Compound; Space group; Case; Method; Remark; Result
CaMgAsI; Pmm2; Ge atom occupying an As lattice site, substituted fraction x = 1/8; PBEsol; -; "lattice constant a 4.528 Å; b-axis lattice constant 4.607 Å; unit-cell parameter c 6.864 Å; mean distance between the dopant and its 4 nearest neighbours 2.713 Å; volumetric strain based on volume per atom 0.045 %"
aluminum vanadium carbide (AlVC2); P63mc; neutral vacancy on the Al sublattice, supercell size: 32 atoms; PBEsol; doubtful: the moment doesn't fit the electron count, so bands are partly filled on this k-mesh; calculated electronic gap between occupied and empty levels 0.000 eV